Computed values

| compound | system | functional | remark | E_t − E_V (+2/0, o-Hf0.5Zr0.5O2) [eV] |
|---|---|---|---|---|
| O vacancy close to the o-Hf0.5Zr0.5O2(100)/a-SiO2 heterointerface | distance to interface 2 = 2.1 Å, in a-SiO2, Si coordination number 2 | HISS | one site in one model; not converged with the cell's size; the same calculation in HSE06 missed its lab check | 2.04 |